Calculated properties

PBEsol predicts that monoclinic ZrZn2F8(0 0 1) in C2/m (4.3 Å slab) has an E_vac − E_VBM of 8.4 eV.
r²SCAN+SOC predicts that trigonal Al13Ba7 in P-3m1 has a near-Fermi-level density of states (DOS, window half-width ≈ 0.4 eV) of 0.433 states/eV per atom.
HSE06 gives manganese replacing ruthenium (next to 4 Al, 6 Ru and 4 Ta) in tetragonal Al4Ru5Ta in P4/mmm (substituted fraction x = 1/20) an energy of substitution of 3.0 eV.
r²SCAN+rVV10 predicts that tetragonal TaTi(0 0 1) in P4/nmm (19.3 Å slab) (remark: doubtful: it includes the strain energy of another functional's geometry) has a surface energy per unit area of 1.8 J m-2.
PBEsol+DMFT predicts that the (101) surface of CrPt in P4/mmm (8.7 Å film) (remark: not the ground state) has a largest persistent d-electron local moment in the paramagnet of 3.860 Bohr magnetons and a largest equal-time local magnetic moment of any d shell of 4.032 Bohr magnetons.
GAM predicts that gold replacing magnesium (site 2 of 2) in orthorhombic ZnNiMg4 in Fmmm (substituted fraction x = 1/16) has a near-Fermi-level density of states (DOS, window half-width ≈ 0.4 eV) of 0.417 states/eV per atom.
r2SCAN gives monoclinic PtLaGe3(1 0 0) in P2/m (4.2 Å slab) a mean NN distance of 2.640 angstrom, a distance between the top and bottom atomic planes of the slab of 2.820 angstrom and a shortest interatomic distance of 2.504 angstrom.
optB88-vdW predicts that monoclinic ordered Hf0.5Zr0.5SnS4 in C2/m (remark: doubtful: it includes the strain energy of another functional's geometry) has an energy of mixing ΔE_mix (reference states: ZrSnS4 and HfSnS4, both in space group Imma) of 0.031 meV atom⁻¹.